Calculated properties

Calculations on CuSn₃O₄ in I4mm with r2SCAN+D3(BJ) (remark: doubtful: the cell and its end members may not have kept one structure) yield an energy of mixing from SnO and CuO in the P4/nmm structure of 16.53 meV/atom.
With MACE-MPA-0 (machine-learned potential), we obtain for CuSnO₂ in P4mm (remark: doubtful: it includes the strain energy of another functional's geometry) an energy of mixing from SnO and CuO in the P4/nmm structure of 23.66 meV/atom.